{"compound": "CuO4Sc2", "space_group": "R3m", "method": "PBEsol", "remark": "doubtful", "DOS within ~0.2 eV of EF [states/eV per atom]": 0.265, "highest spin magnetic moment among all atomic sites [μB]": 0.593}
{"compound": "η2-AlCu", "method": "LDA", "DOS within ~0.2 eV of EF [states/eV per atom]": 0.199}
{"compound": "AuPdSn8", "space_group": "C222", "system": "+1.6% axial strain in the [010] direction", "method": "PBE", "DOS within ~0.2 eV of EF [states/eV per atom]": 0.389}
{"compound": "SrCaCd4Bi4", "space_group": "P2/m", "system": "+1.5% biaxial strain in the (001) plane", "method": "PBEsol", "remark": "doubtful: the average over energy may be far from the value at the Fermi level itself, and can even change the other way", "DOS within ~0.2 eV of EF [states/eV per atom]": 0.044}
{"compound": "CN3Ti4", "space_group": "Cmmm", "system": "(010) in-plane biaxial strain of +1.6%", "method": "PBE", "DOS within ~0.2 eV of EF [states/eV per atom]": 0.370}
{"compound": "GaMn3N", "space_group": "Pm-3m", "method": "r²SCAN", "DOS within ~0.2 eV of EF [states/eV per atom]": 0.632, "spin polarization near the Fermi level [%]": -36.95, "highest spin magnetic moment among all atomic sites [μB]": 2.883, "experiment": "ordered moment = 2.34 μB (cubic, for Mn, 4.2 K)"}
{"compound": "Co3Cu3Al2", "space_group": "R-3m", "method": "PBE", "DOS within ~0.2 eV of EF [states/eV per atom]": 0.883, "spin polarization near the Fermi level [%]": -61.35, "highest spin magnetic moment among all atomic sites [μB]": 1.811}
{"compound": "NTi", "space_group": "Fm-3m", "system": "using the ZrN cell parameters", "method": "LDA", "DOS within ~0.2 eV of EF [states/eV per atom]": 0.568, "mean Fermi speed [10⁵ m/s]": 5.589, "Voigt–Reuss–Hill shear modulus [GPa]": 91.08, "aggregate Young's modulus Y (VRH) [GPa]": 205.0, "elastic modulus C11 [GPa]": 162.0, "elastic modulus C12 [GPa]": 55.90, "experiment": "unstrained NTi (cubic, Fm-3m): shear modulus = 192 GPa, Young's modulus = 370 GPa"}
{"compound": "Ca2CuO2Cl2", "space_group": "I4/mmm", "system": "+3.6% shear strain between [110] and [001]", "method": "PBEsol", "DOS within ~0.2 eV of EF [states/eV per atom]": 0.122, "strain energy [meV atom⁻¹]": 1.801, "shear stress σs [GPa]": 1.024}
{"compound": "CuAl3", "space_group": "R-3m", "system": "+1.5% biaxial strain in the (11-20) plane", "method": "PBE", "DOS within ~0.2 eV of EF [states/eV per atom]": 0.358, "mean Fermi speed [10⁵ m/s]": 10.24, "strain energy [meV atom⁻¹]": 2.563}
{"compound": "HfTe2", "space_group": "P-3m1", "method": "PBE", "DOS within ~0.2 eV of EF [states/eV per atom]": 0.290, "mean Fermi speed [10⁵ m/s]": 5.094}
{"compound": "ordered AgAsS1.5Te1.5", "space_group": "Cm", "system": "(001) in-plane biaxial strain of -0.5%", "method": "PBEsol", "DOS within ~0.2 eV of EF [states/eV per atom]": 0.362}
{"compound": "PtRu2", "space_group": "C2/c", "method": "r²SCAN", "DOS within ~0.2 eV of EF [states/eV per atom]": 1.007}
{"compound": "AlTi", "space_group": "P-6m2", "method": "LAK", "DOS within ~0.2 eV of EF [states/eV per atom]": 1.093, "mean Fermi speed [10⁵ m/s]": 3.276}
{"compound": "AgF6K2Mn", "space_group": "Fm-3m", "method": "PBEsol", "DOS within ~0.2 eV of EF [states/eV per atom]": 0.201, "spin polarization near the Fermi level [%]": 100, "highest spin magnetic moment among all atomic sites [μB]": 3.338}
{"compound": "CNb", "space_group": "P63/mmc", "system": "using the NbN cell parameters", "method": "PBE", "DOS within ~0.2 eV of EF [states/eV per atom]": 0.231}